crystal & space group & system & functional & remark & result \\
\hline
O vacancy with added 2 H near the interface of SiO2 on relaxed Si0.5Ge0.5(001) & - & 0.0 Å into the amorphous SiO2 from interface 1 & HSE06 hybrid DFT & one site in one model; shallow levels aren't counted & stable charge state across the Si₀.₅Ge₀.₅ band gap 0.00 e \\
reaction of HF with AlCl₂(PH₂)(H₂O) in water to give PH₃ and AlFCl₂(H₂O) & - & undissociated molecules at 1 mol/L in pure water, no explicit solvent & r2SCAN-D4/SMD//B3LYP-D4 & checked against only a few measurements; the continuum hydrates HF too weakly & Gibbs free energy change for the reaction at 25 °C -142.6 kJ/mol \\
a-SiO₂ with 2.1 OSiMe3/nm² and 2.1 OH/nm² & - & etch step (*O)3Si(OH) + HCl(g) → (*O)3SiCl + H2O(g) (HCl replacing OH), at the Si that starts bonded to O at 1.60, O at 1.61, O at 1.62 and O at 1.65 Å, whose 1.62 Å bond breaks, 1.45 nm² cell & rev-vdW-DF2//r2SCAN+rVV10 & r2SCAN+rVV10 missed its lab check on barriers; one patch of a glass that a learned potential made; one site of one small amorphous model & activation energy Ea with respect to the adsorbed reactant state 1.23 eV; transition state energy ETS referenced to the free reactants 0.95 eV; activation energy of the reverse reaction starting from the adsorbed products 0.49 eV; overall activation barrier including desorption (largest uphill energy difference from any state to a later one) 1.23 eV \\
Ge(111) with a monolayer of H (one on each outermost Ge atom) & - & etch step (*Ge)GeH2Cl + H2O(g) → *GeH + GeH2Cl(OH)(g) (H2O breaking the last Ge-Ge back bond), 1.25 nm² cell & HSE06-D3(BJ)//r2SCAN+rVV10 & r2SCAN+rVV10 missed its lab check on barriers & activation energy Ea with respect to the adsorbed reactant state 1.71 eV; transition state energy ETS referenced to the free reactants 1.49 eV; activation energy of the reverse reaction starting from the adsorbed products 1.15 eV \\
monoclinic HfO2 & P21/c & N on O's site next to Nb on Hf's site, charge +1, spin 1/2, on the O site with 3 Hf at a mean 2.08 Å, about C1 symmetry, nucleus: Hf with 6 O at 2.04 to 2.24 Å and 1 N at 2.17 Å, 2.17 Å from the atom with the most spin & HSE06 hybrid DFT & this charge is never the stable one & atomic spin population (Voronoi partitioning) 0.002 electrons; d-orbital spin population in the atom's PAW sphere -0.002 electrons \\
reaction Mo(CH3NCH2)* → Mo* + CH3NCH2* on Mo/Si-terminated tetragonal MoSi2(110) & - & - & RPBE//rev-vdW-DF2 & the saddle has no imaginary mode on a rigid slab & forward activation barrier from the adsorbed reactant 0.82 eV \\
interstitial oxygen near the interface between amorphous HfO₂ and the underlying amorphous Al₂O₃ & - & 4.4 Å into the amorphous HfO2 from interface 2, bonded to 1 Hf + 2 O at charge +2, bonded to 3 Hf at charge -2 & HSE06 hybrid DFT & one site in one model & spin-only total magnetic moment of the supercell, charge state -2 0.00 μB; closest-neighbor bond length of the O atom, to Hf, charge state -2 2.100 angstrom; intrinsic atomic orbital charge, O atom, q = -2 -0.81 e \\
silicon (100) (clean p(2×2) buckled-dimer starting surface, added fluorine coverage 8.5 nm⁻²) & - & one impact of a neutral 25 eV Ar atom, incident along the normal, aimed at a point 0.1 Å from the highest Si atom, on a line that passes 0.78 Å from F 1.4 Å above the top and 0.10 Å from Si at the top, slab at 0 K & r2SCAN molecular dynamics & not checked against measurements; one trajectory, not a mean & count of broken slab bonds among the remaining atoms after relaxation 2; post-relaxation number of new bonds between the remaining slab atoms 2 \\
Zr on Al's site near the interface of amorphous ZrO2 on amorphous Al2O3 & - & 0.8 Å into the amorphous Al2O3 from interface 1, at a site bonded to 5 O & TASK & one site in one model; includes a wider rearrangement of the stack; not converged with the cell's size; the same calculation in HSE06 missed its lab check & defect level (+1/0) above EV of a-ZrO₂ 4.01 eV; defect level (0/-1) above EV of a-ZrO₂ 3.92 eV \\
reaction 2 WOCl4(g) + B2H6(g) → W(s) + WO2Cl2(g) + 2 BCl3(g) + 3 H2(g) & - & - & ωB97M-V with measured sublimation enthalpies & this method missed its lab check & ΔH(298 K) of reaction -2.40 eV \\
splitting of an adsorbed CF species into atomic C and atomic F, both adsorbed on Ir(100) & - & - & rev-vdW-DF2 & this method missed its lab check & forward activation barrier from the adsorbed reactant 1.31 eV \\
m-HfO₂(001)/a-SiO₂ heterostructure & - & Si atom (bonded to 4 O at 1.61 to 1.63 Å; 2.3 Å from the defect's centre; 4.2 Å into the amorphous SiO2 from the interface) at an O vacancy (charge +2; 6.2 Å into the amorphous SiO2 from the interface) in a stack & HSE06 ΔSCF & atoms' shifts narrowly missed their lab check; one small model of the interface; includes a wider rearrangement of the stack; not converged with the cell's size; the frozen core made Si's shifts 12% too large in test molecules & ΔEB(Si 2p) relative to the same atom in the defect-free system 0.59 eV \\
product complex (PC) for the ligand exchange InCl₃(g) + BBr₃(g) → InBrCl₂(g) + BBr₂Cl(g) & - & singlet & ωB97M-V//ωB97X-D3(BJ) & not checked against measurements & 298 K enthalpy referenced to the isolated reactants -62.1 kJ/mol \\
GaN & - & interstitial F complexed with a substitutional Cd impurity at the Ga site, charge -1, spin 1/2, about C1 symmetry, nucleus: N with 4 Ga at 1.94 to 1.96 Å, 2.78 Å from the atom with the most spin & r2SCAN on HSE06 geometries & in a test radical the isotropic part was over 25% off the all-electron value & a_iso(¹⁴N) 13.0 MHz; axial part b of the ¹⁴N hyperfine interaction (A∥ = a_iso + 2b) 5.09 MHz \\
perovskite BaTiO3 with 4 Bi for Ba and 4 Sc for Ti in 8 formula units & - & one quasi-random cell, stress-free, space group Cc & r2SCAN+rVV10 & not checked against measurements & mean bond distance around Ba 2.857 angstrom; minimum Ba bond distance d_min 2.672 angstrom; effective coordination number (ECN) of barium 10.8; Δr_max(Ba) from the ideal site 0.19 angstrom; mean bond distance around Bi 2.328 angstrom; minimum Bi bond distance d_min 2.219 angstrom \\
hydroxylated monoclinic ZrO2(-111), with 2.3 terminal OH, 2.3 bridging OH and 2.3 H2O per nm² & - & C atom (in C9H24HfN3; bonded to 3 H and N; one of 3 alike) of the adsorbed product of the step O-H* + Hf(NEtMe)4 → O-Hf(NEtMe)3* + HNEtMe, coverage 0.75 per nm² & HSE06 ΔSCF on r2SCAN+rVV10 geometries & not checked against measurements; the product may have lower forms & C 1s CLS referenced to C bonded to 3 H and N in free Hf(NMeEt)4, average of 4 like atoms -0.72 eV \\
amorphous ternary oxide containing gallium and zinc in a mole ratio of 1 to 1 & - & O atom (bonded to 1 Ga and 2 Zn; 3.94 Å from the defect) at an O vacancy holding one H (charge -1; as H on metal; the missing O was bonded to 2 Ga and 1 Zn; nearest metals Zn at 1.7 Å, Ga at 1.9 Å, Zn at 2.5 Å, Zn at 3.0 Å and Ga at 3.1 Å) & r2SCAN meta-GGA & such values missed their lab check; a learned potential made the glass; metals trap two of the electrons; includes a lasting rearrangement of the glass & ¹⁷O NMR quadrupolar coupling parameter C_Q 4.77 MHz; η (EFG) 0.54 \\
reaction 2 NiCp2(g) + 3 [Al(CH3)2Cl]2(g) + 31/6 H2(g) → Ni2Al3(s) + 3 Al(CH3)Cl2(g) + 4 CpH(g) + 2/3 C2H4(g) + 23/3 CH4(g) & - & - & ωB97M(2) with measured sublimation enthalpies and rev-vdW-DF2's formation energy of the solid & the same calculation in ωB97M-V missed its lab check & ΔH(298 K) of reaction -2.00 eV \\
corundum (Al₂O₃) & - & substitutional Hg impurity at the Al site, charge +1, spin 1, about C3 symmetry, nucleus: Hg with 6 O at 2.06 to 2.17 Å, part of the defect and with the most spin & HSE06 hybrid DFT & the isotropic part lacks core polarization & isotropic ¹⁹⁹Hg hyperfine coupling a -1538 MHz; anisotropic ¹⁹⁹Hg hyperfine constant b (A∥ = a + 2b) -11.4 MHz \\
4H-SiC & - & interstitial N complexed with a substitutional Ti impurity at the Si site, in its lowest form at each charge & HSE06 hybrid DFT & a charge isn't stable at this strain; not checked against measurements & CTL (0/-1) referenced to the valence band edge, -2% in-plane biaxial strain on (001) 0.816 eV \\
uncovered (0001) face of ruthenium & - & band of the torsion of CH3 bonded to N (the higher in wavenumber of 2 such; 6 modes per cell) at the reacting site after the step Ta(NMe2)5 → Ta(NMe2)4* + NMe2*, 1.0 nm² cell & r2SCAN+rVV10 & such values missed their lab check in r2SCAN+rVV10; the product may have lower forms & harmonic vibrational frequency of the band's lowest mode 345 1/cm; ν̃_harm of the band's highest-wavenumber component 445 1/cm \\
CH₃O* on Cl-precovered Rh(211), 5.6 Cl nm⁻² & - & 1.07 nm² cell & r2SCAN+rVV10//rev-vdW-DF2 & the same calculation in rev-vdW-DF2 missed its lab check on clean surfaces; the slab's lower magnetic state isn't used & E_form (ref. CH₄(g), H₂O(g), H₂(g)) 1.18 eV; E_ads − E_ads(clean surface), positive if weaker 0.80 eV \\
aqueous species Pt(C₂HO₄)(H₂O)₃⁺ & - & square planar, singlet, ligand bound by 1 carboxyl O, protonated at carboxyl O; ligand, in any protonation state: oxalate & ωB97M-V/SMD//B3LYP-D4 with no outer waters & - & Wiberg bond order of the Pt–O(carboxyl) bond 0.43; Pt–Ow Wiberg bond index (min) 0.34; highest WBI among the Pt–H2O bonds 0.40 \\
reaction Sc(Me-amd)3* → Sc(Me-amd)2* + Me-amd* on Al/Sc-terminated Al3Sc(111) precovered with 6.9 H per nm² & - & 2.03 nm² cell, Me-amd: N,N'-dimethylacetamidinate & RPBE//rev-vdW-DF2 & the layer rearranges into a higher form than its reference, and a lower one may exist; the search may have missed a lower arrangement of the layer & ETS − E(gas-phase reactant) 1.11 eV \\